Computed values

LiAgIn2S4 in No. 82, same cell size and shape as LiAgIn2Se4 by DFT-PBEsol => calculated smallest direct gap 0.949 eV
PHF2 in No. 19, under biaxial strain of +2% in the (001) plane by r²SCAN+D3(BJ) => calculated smallest direct gap 3.596 eV